compound; space group; case; method; density of states within about 0.4 eV of the Fermi level [states/eV per atom]
monoclinic MoAl4; Cm; Bi on the Al site (site 1 of 7), 4.17% Bi substitution; HSE06; 0.117